Compound  System  Theory  Remark  Energy of the heaped or upright form less the flat-lying form [eV]
nickel cluster (n = 4) on a bare alpha-phase Al2O3(0001) substrate  unreacted adsorbed state  HSE06+D3(BJ)//r²SCAN+rVV10  the same calculation in r2SCAN+rVV10 missed its lab check; the flat form isn't level  0.90
a 5-atom Au cluster on α-cristobalite SiO2(101) with 4.9 single silanols per nm²  unreacted with the surface  rev-vdW-DF2  the same calculation in r2SCAN+rVV10 missed its lab check  -0.11
Cu_4 cluster on the clean Ti-terminated TiN(111) surface  unreacted adsorbed state  PBEsol  the same calculation in r2SCAN+rVV10 missed its lab check; the slab's magnetism may be an artefact  1.33
a 5-atom Ta cluster on Ru(0001)  unreacted with the surface  RPBE  the same calculation in r2SCAN+rVV10 missed its lab check  1.20
Au_5 cluster supported on a MoS2 monolayer  unreacted adsorbed state  r²SCAN+rVV10  this method missed its lab check; the program warned about an electronic state; the flat form isn't level  -0.29
a 3-atom Cu cluster on bare AlN(10-10)  unreacted with the surface  rev-vdW-DF2  the same calculation in r2SCAN+rVV10 missed its lab check; the heaped form may be barely stable, or a saddle  0.97
a 5-atom Ir cluster on bare monoclinic HfO2(-111)  unreacted with the surface  r²SCAN+rVV10  this method missed its lab check; the flat form isn't level  -0.53
a 2-atom Pt cluster on bare wurtzite ZnO(10-10)  unreacted with the surface  r²SCAN+rVV10  this method missed its lab check  1.06